Bi2Ba2O2Te3 [C2/m] / r2SCAN+rVV10 / calculated band-gap energy 1.5 eV
MgAuScS3 (magnesium gold scandium sulfide) [R3m] / r2SCAN+rVV10 / calculated band-gap energy 1.4 eV
AgBa2O2Cl [R-3m] / DD-r2SCANH with spin-orbit coupling / calculated band-gap energy 5.2 eV
BiSrO2Br [Cmcm] / r2SCAN+rVV10 / calculated band-gap energy 3.6 eV
BeGa2Te4 (beryllium gallium telluride) [I-4] / hybrid DFT (HSE06) / calculated band-gap energy 1.6 eV
Hf4Ta2O13 (hafnium tantalum oxide) [P-1] / hybrid DFT (HSE06) / calculated band-gap energy 5.1 eV
Ag3Sb (silver antimonide) [I4/mmm] / DFT (r2SCAN) / calculated band-gap energy 0.0 eV [expt.: Ag3Sb (phase not stated): band gap = 0 eV (metallic, no gap)]
KTlF4 (potassium thallium fluoride) [I4_1/a] / hybrid DFT (HSE06) / calculated band-gap energy 4.5 eV
K-Na-In-Bi compound K2NaInBi2 [P-4m2] / hybrid DFT (HSE06) / calculated band-gap energy 0.0 eV
Lu4Zr3O12 (lutetium zirconium oxide) [P-1] / hybrid DFT (HSE06) / calculated band-gap energy 5.8 eV
AgSbKr2Cl6 [Fm-3m] / DFT (r2SCAN) / calculated band-gap energy 0.4 eV
HgGa2Te4 (mercury gallium telluride) [I-42m] / hybrid DFT (HSE06) / calculated band-gap energy 0.0 eV